{"formula": "the gas-phase dissociative ionization e⁻ + ZnMe(OEt) → ZnMe + OEt⁺ (rearranged) + 2 e⁻", "xc": "B2GP-PLYP-D3(BJ)//ωB97X-D3(BJ)", "remark": "not checked against measurements", "thermochemical threshold energy at 0 K [eV]": 10.02}